When As3Ga2In2P [Pm] is calculated with PBE+D3, the ΔH_f is -0.3 eV atom⁻¹.
When a vacancy-ordered double perovskite Cl6Cs2Pb(110) slab (7.6 Å film) is calculated with DFT-PBE, the electron affinity (EA) is 5.6 eV.
We ran PET-OMAD-S (machine-learned potential) on the neutral Sc vacancy in NSc [I4/mmm] (under -3% of biaxial strain in the (001) plane, 32-atom cell, N-rich) and found that its defect formation enthalpy ΔH_f is 5.5 eV.
When a HgNa2O2(110) slab [I4/mmm] (9.8 Å film) is calculated with PBE0@PBE, the electron affinity (EA) is 2.3 eV.
When the (110) surface of YScN2 [P4/mmm] (4.7 Å film) is calculated with r2SCAN+rVV10, the ionization potential (IP) is 3.0 eV.
We ran rev-vdW-DF2 on a sheet of VOCl [Pmmn] (2 layers) and found that its vacuum work function is 5.4 eV.
When the neutral Ge vacancy in rutile GeO2 (24-atom cell, Ge-rich) is calculated with DFT (r2SCAN), the defect formation enthalpy ΔH_f is 12.3 eV.
We ran MACE-MPA-0 (machine-learned potential) on GeInO7ScSi [P1] and found that its Hill-averaged shear modulus G_H is 54.54 GPa, its Hill Young's modulus E_H is 144.7 GPa, its frequency of the highest optical mode at Γ in the computed cell is 1004 1/cm and its ΔE_mix vs. C2 ScInSi2O7 and C2 ScInGe2O7 is 4.543 meV atom⁻¹.